Calculations on ordered Mg₀.₅Zn₀.₅Se in R3m (-3.6% biaxial strain in (0001), no Poisson relaxation) with GW (G₀W₀@PBE) yield a theoretical band gap of 3.16 eV.
Calculations on ZrTi₂CuGa₂ in I4/mmm with HISS yield a theoretical band gap of 0.00 eV.
Calculations on NbNi₄Ga in C2/m ((010)-plane biaxial strain: +1%) with PBEsol yield a theoretical band gap of 0.00 eV.
Calculations on HfB in Pnma (constrained to the TiB lattice) with PBEsol yield a theoretical band gap of 0.00 eV. Experiment gives unstrained HfB (phase not stated) a band gap of 0 eV (a metal, no gap).
With DD-r²SCANH, we obtain for BaSrMgMoO₆ in F4̄3m (at 10 GPa) a theoretical band gap of 4.27 eV.
Calculations on BeZnPb₂As₄ in I4̄2m with r2SCAN yield a theoretical band gap of 0.00 eV.
Calculations on rhombohedral CaC₆ with HSEsol yield a theoretical band gap of 0.00 eV. When it is measured, the band gap is 0 eV (a metal, no gap).
With HSE06, we obtain for Cd₃Sc₃As₃SeS₂ in Cm a theoretical band gap of 2.28 eV.
With evGW@r²SCAN, we obtain for ScKTe₂ in P3̄m1 a theoretical band gap of 2.80 eV.
With HSE06, we obtain for HfPbO₄ in P4̄2₁m (constrained to the HfSnO₄ lattice) a theoretical band gap of 3.20 eV.
With DD-r²SCANH, we obtain for ordered Mg₀.₇₅Zn₀.₂₅O in Cmmm (at 6 GPa) a theoretical band gap of 7.15 eV.
With HSE06, we obtain for CsLiHgSe₂ in I4̄m2 a theoretical band gap of 1.76 eV.